Calculated properties

## Cd3O8Sn2Zn (Pm), neutral missing Sn atom (site 2 of 2), 28-atom cell
PBEsol results
net spin moment of the cell: 4 μB
largest spin moment on one atom: 0.577 μB

## Ga4IrNi3Y2 (C222), Pt at the Ni position (4-fold site), 1 in 9
r²SCAN results
substitution energy: -1.1 eV

## SSe3Sn4Te4 (Cm)
r²SCAN results
density of states within about 0.4 eV of the Fermi level: 0.241 states/eV per atom

## MnIr2Co (P4/mmm), Fe substituting for Mn, 1 in 8
PBEsol results
density of states within about 0.4 eV of the Fermi level: 1.116 states/eV per atom
spin polarisation near the Fermi level: 35.98 %
net spin moment of the cell: 16.2 μB
largest spin moment on one atom: 2.420 μB

## Br6Cu2Sn (R-3), two-dimensional (2D) nanosheet, 3 layers
r2SCAN+D3(BJ) results
ionization energy: 6.0 eV

## Co2Cu3Ti3 (P-62m), (10-10) slab, 5.6 Å film
HSE06 results
remark: doubtful: it includes the strain energy of another functional's geometry
surface energy: 2.8 J/m2

## MnSn (P6/mmm), (10-11) surface, 4.2 Å film
PBEsol+SOC results
work function: 4.1 eV

## Ba2InSr (P4/mmm), Eu at the Sr position, 1 in 8
r²SCAN results
substitution energy: 0.2 eV

## AgCl6InK (C2), (100) slab, 10.4 Å film
r2SCAN+SOC results
work function: 6.7 eV

## Mo2S8TiW (Imm2), neutral Ti antisite on the Mo site, 24-atom cell
HSE06+D3(BJ) results
density of states within about 0.4 eV of the Fermi level: 0.345 states/eV per atom

## AsLa2Se (I4_1/amd), (001) slab, 12.1 Å film
PBEsol results
density of states within about 0.2 eV of the Fermi level: 0.401 states/eV per atom

## La2Rh3Zn (R-3m)
BEEF-vdW results
density of states within about 0.4 eV of the Fermi level: 0.472 states/eV per atom

## Hf5Mn4Ga (P4/mmm), (110) surface, 8.9 Å film
HSE06 results
remark: doubtful: the cells may differ in a second way, such as a distortion that only some of them made, so their differences needn't come from the stated change
work function: 4.3 eV

## As3Ba (P2_1/c), (010) slab, 11.7 Å film
HSEsol results
calculated band gap: 0.0 eV

## HfTaSe2Te2 (P2/m)
rVV10 results
volume: 27 Å³/atom

## Ta5Al3 (Cmmm), Nb substituting for Ta (site 1 of 3), 1 in 20
mBEEF results
density of states within about 0.4 eV of the Fermi level: 0.611 states/eV per atom